hybrid DFT (HSE06) gives RbInMo2O8 (rubidium indium molybdate) (P-3m1) a net magnetic moment of 0.00 μB per atom. r2SCAN+rVV10 predicts that Cs2P3 (Fmmm) has a net magnetic moment of 0.00 μB per atom. DFT (r2SCAN) predicts that a (1 1 0) slab of Cu2MgSnS4 (copper magnesium tin sulfide) (I-42m) (remark: on (110), next to Cu) has a barrier to splitting gaseous H2 in r2SCAN of 0.816 eV, a barrier to splitting adsorbed H2 in r2SCAN of 0.97 eV and a transition-state energy for splitting H2 in r2SCAN of 0.82 eV. DFT (r2SCAN) predicts that Ca17CdO27Sr9 (R3m) has a formation energy of -3.04 eV per atom.